Within HSE06 on r²SCAN geometries, an O atom (bonded to 4 Zn; 2.91 Å from the defect) at an O vacancy holding one H (charge +1; as H on metal; the missing O was bonded to 2 In and 2 Zn; nearest metals Zn at 2.0 Å, In at 2.2 Å, Zn at 2.3 Å, In at 2.4 Å and In at 2.8 Å) in amorphous In-Zn mixed oxide with a molar In-to-Zn ratio of 1:5 (remark: such values missed their lab check; a learned potential made the glass) is found to have a nuclear quadrupole coupling constant C_Q of ¹⁷O of 3.96 MHz.
An O atom (bonded to 2 Ga and 2 Zn; 2.95 Å from the defect) at interstitial H (charge +1; as a hydroxyl; nearest metals Zn at 2.5 Å, Ga at 2.7 Å, In at 2.8 Å, Zn at 3.0 Å and Zn at 3.1 Å) in amorphous In-Ga-Zn oxide (In:Ga:Zn = 1:3:6) was studied in r2SCAN (remark: such values missed their lab check; a learned potential made the glass; the sign means little, as η is near 1), where its nuclear quadrupole coupling constant C_Q of ¹⁷O equals -3.38 MHz and its ηQ equals 0.95.
Within HSE06 on r²SCAN geometries, an O atom (bonded to 2 In and 2 Zn; 2.80 Å from the defect) at an O vacancy holding one H (charge +1; as H on metal; the missing O was bonded to 2 In and 2 Zn; nearest metals Zn at 1.8 Å, Zn at 2.0 Å, In at 2.1 Å, In at 3.0 Å and In at 3.7 Å) in amorphous In-Zn mixed oxide with a molar In-to-Zn ratio of 2:1 (remark: such values missed their lab check; a learned potential made the glass; includes a lasting rearrangement of the glass; the sign means little, as η is near 1) is found to have a nuclear quadrupole coupling constant C_Q of ¹⁷O of 2.38 MHz.
Within r2SCAN, an O atom (bonded to 3 Ga at 1.85 to 1.91 Å) (the lower in coupling of 2 such) in amorphous In-Ga mixed oxide with a molar In-to-Ga ratio of 1:5 (pristine structure from quench run 5) (remark: such values missed their lab check; a learned potential made the glass) is found to have a nuclear quadrupole coupling constant C_Q of ¹⁷O of 5.85 MHz and a ηQ of 0.17.
Within LAK on r²SCAN geometries, an O atom (bonded to 1 In and 2 Ga; 3.99 Å from the defect) at interstitial H (charge -1; as a hydroxyl; nearest metals Ga at 2.6 Å, Ga at 2.7 Å, In at 2.9 Å, Ga at 3.0 Å and Ga at 3.4 Å) in amorphous InGaZnO4 (remark: such values missed their lab check; a learned potential made the glass; metals trap two of the electrons, and in HSE06 such forms are almost never as stable as charge +1; includes a lasting rearrangement of the glass) is found to have a nuclear quadrupole coupling constant C_Q of ¹⁷O of 4.76 MHz.
An O atom (bonded to 3 In and 1 Zn at 2.11 to 2.21 Å) in a-InGaZnO (In:Ga:Zn = 4:1:1) (pristine structure from quench run 7) was studied in HSE06 on r²SCAN geometries (remark: such values missed their lab check; a learned potential made the glass), where its nuclear quadrupole coupling constant C_Q of ¹⁷O equals 2.76 MHz.
Within r2SCAN, an O atom (bonded to 1 Ga and 2 Zn at 1.86 to 1.93 Å) in amorphous Ga-Zn mixed oxide with a molar Ga-to-Zn ratio of 2:1 (pristine structure from quench run 3) (remark: such values missed their lab check; a learned potential made the glass) is found to have a nuclear quadrupole coupling constant C_Q of ¹⁷O of 4.13 MHz and a ηQ of 0.84.
Within r2SCAN, an O atom (bonded to 3 In at 2.09 to 2.26 Å) in amorphous In-Ga-Zn oxide (In:Ga:Zn = 2:3:1) (defect-free, quenched sample 5) (remark: such values missed their lab check; a learned potential made the glass) is found to have a nuclear quadrupole coupling constant C_Q of ¹⁷O of -2.82 MHz and a ηQ of 0.17.